Calculated properties

We ran GGA-PBEsol on K2NiF4-type RuSr₂O₄(100) surface (5.7 Å thick film) and found that its work function φ is 3.4 eV.

When a (100) slab of SnZn₂Sc₂ (thickness: approx. 10 Å, indexing: ordered cell) is calculated with r²SCAN, the average DOS within approximately ±0.2 eV of the Fermi level is 0.640 states/eV per atom.

We ran rev-vdW-DF2 on a neutral P-on-Ge antisite (P_Ge) in a sheet of GeP (supercell size: 48 atoms) (remark: doubtful) and found that its work function φ is 4.6 eV.

We ran HSE on In₃NiPd(10-10) surface (P-3m1) (15.4 Å thick film) and found that its work function φ is 4.4 eV.

When the neutral Sc vacancy (V_Sc) in AuNi₄Sc (F-43m) (24-atom supercell, referenced to the pure elements) is calculated with BEEF-vdW (remark: doubtful: it includes the strain energy of another functional's geometry), the energy of formation is 4.5 eV.

When the (10-10) surface of IrAlF6 (R-3) (4.3 Å film) is calculated with r²SCAN+rVV10, the valence band maximum below the vacuum level is 7.7 eV.

When NiF₃ (R-3) is calculated with GGA-PBEsol, the total magnetic moment per atom is 0.2 μ_B/atom.

We ran r²SCAN+rVV10 on Hf substituting for Zr in ZrMo2O8 (C2/m) (1 in 4) and found that its average of the 6 shortest interatomic distances from the doping site is 2.061 angstrom.